At the r2SCAN+rVV10 level, the Al(110) surface carrying 1.1 adsorbed bromine atoms per nm², with no termination before adsorption (in-plane supercell area: 0.90 nm2) (remark: from a provisional projection) shows a back-bond strength as mean ICOHP before modification, Al–Al bonds that stay intact at surface Al bonding to 1 added Br of -2.21 eV and a final-state average ICOHP of the unbroken back bonds to Al of surface Al atoms having 1 added Br neighbours of -1.93 eV.
At the r2SCAN+rVV10 level, the initially bare AlN(10-10) surface at HCl coverage of 9.7 nm⁻² (in-plane supercell area: 0.93 nm2) (remark: a rebuilt layer, which a real surface needn't reach; from a provisional projection) shows a mean ICOHP of the intact N–Al back bonds before modification, for surface N bonded to 1 H of the added atoms of -6.42 eV and an ICOHP_avg,after of retained N–Al back bonds for surface N coordinated by 1 added H of -5.47 eV.